GGA-PBE run on TiSi, (010) film, about 12 Å thick, with Ta for the outermost Ti finished: mean density of states in a window of roughly ±0.2 eV centred on E_F = 0.658 states/eV per atom
GGA-PBE run on (0 0 1)-oriented TiN surface, 6.3 Å thick film finished: mean density of states in a window of roughly ±0.2 eV centred on E_F = 0.382 states/eV per atom
GGA-PBEsol run on HfTiC2 in R-3m finished: mean density of states in a window of roughly ±0.2 eV centred on E_F = 0.151 states/eV per atom, mean magnitude of the group velocity on the Fermi surface = 5.733 10⁵ m/s
GGA-PBE run on (1 0 0)-oriented MnFe6 surface in C2/m, 4.4 Å thick film finished: mean density of states in a window of roughly ±0.2 eV centred on E_F = 1.302 states/eV per atom, spin polarisation of the electronic states near the Fermi level = -20.70 %, highest spin moment of any atom = 2.690 μ_B
optB88-vdW run on orthorhombic PtSi in Pnma, (100) surface, 11.2 Å film finished: mean density of states in a window of roughly ±0.2 eV centred on E_F = 0.263 states/eV per atom
DFT-LDA run on SbGaSe2Te in R3m finished: mean density of states in a window of roughly ±0.2 eV centred on E_F = 0.177 states/eV per atom
GGA-PBE run on (0 1 0)-oriented Ba3Al2Si2 surface in Immm, 12.5 Å thick film finished: mean density of states in a window of roughly ±0.2 eV centred on E_F = 0.605 states/eV per atom
GGA-PBEsol run on CoNiGeSi in Pmc21 finished: mean density of states in a window of roughly ±0.2 eV centred on E_F = 0.343 states/eV per atom
PW91 run on (1 0 0)-oriented NbW surface in Cmmm, 9.6 Å thick film finished: mean density of states in a window of roughly ±0.2 eV centred on E_F = 1.232 states/eV per atom
PW91 run on AgAl3 in C2/m, (010) surface, 5.9 Å film finished: mean density of states in a window of roughly ±0.2 eV centred on E_F = 0.612 states/eV per atom
GGA-PBE run on rock-salt ScS in Fm-3m, (110) surface, 10.9 Å film finished: mean density of states in a window of roughly ±0.2 eV centred on E_F = 0.478 states/eV per atom
r2SCAN+SOC run on Hf2ZrMoPb2 in Immm finished: mean density of states in a window of roughly ±0.2 eV centred on E_F = 0.420 states/eV per atom
GGA-PBE run on (1 1 0)-oriented rocksalt ZrN surface, 4.9 Å thick film finished: mean density of states in a window of roughly ±0.2 eV centred on E_F = 0.625 states/eV per atom
PW91 run on (1 1 0)-oriented W surface, 8.9 Å thick film finished: mean density of states in a window of roughly ±0.2 eV centred on E_F = 0.702 states/eV per atom
GGA-PBEsol run on HfZrTi2N2 in Cmmm, (100) surface, 3.5 Å film finished: mean density of states in a window of roughly ±0.2 eV centred on E_F = 0.764 states/eV per atom
DFT-LDA run on MnP in Pnma, (100) surface, 10.4 Å film (remark: doubtful) finished: mean density of states in a window of roughly ±0.2 eV centred on E_F = 0.981 states/eV per atom
GGA-PBEsol run on (10-10)-oriented Si2CGe surface in P63mc, 14.7 Å thick film finished: mean density of states in a window of roughly ±0.2 eV centred on E_F = 0.227 states/eV per atom
r2SCAN meta-GGA run on ThPb, (11-20)-cut slab, thickness: approx. 9 Å finished: mean density of states in a window of roughly ±0.2 eV centred on E_F = 0.745 states/eV per atom
GGA-PBEsol run on (0 0 1)-oriented IrPd2NiGe2 surface in P-4m2, 12.9 Å thick film finished: mean density of states in a window of roughly ±0.2 eV centred on E_F = 0.485 states/eV per atom
vdW-DF2 run on (1 0 0)-oriented AgCuIn4 surface in I422, 6.9 Å thick film finished: mean density of states in a window of roughly ±0.2 eV centred on E_F = 0.429 states/eV per atom
WC run on fluorite-type ScH2 in Fm-3m finished: mean density of states in a window of roughly ±0.2 eV centred on E_F = 0.242 states/eV per atom, mean magnitude of the group velocity on the Fermi surface = 5.495 10⁵ m/s
GGA-PBE run on Rh2Co4Ni in Imm2 finished: mean density of states in a window of roughly ±0.2 eV centred on E_F = 1.325 states/eV per atom, spin polarisation of the electronic states near the Fermi level = -32.68 %, highest spin moment of any atom = 1.832 μ_B
DFT-LDA run on (1 0 0)-oriented α-ThSi2-type LaSi2 surface in I41/amd, 4.3 Å thick film (remark: doubtful) finished: mean density of states in a window of roughly ±0.2 eV centred on E_F = 0.362 states/eV per atom
GGA-PBE run on FeAl in Pm-3m, (110) surface, 4.1 Å film finished: mean density of states in a window of roughly ±0.2 eV centred on E_F = 0.984 states/eV per atom, spin polarisation of the electronic states near the Fermi level = -47.20 %, highest spin moment of any atom = 2.253 μ_B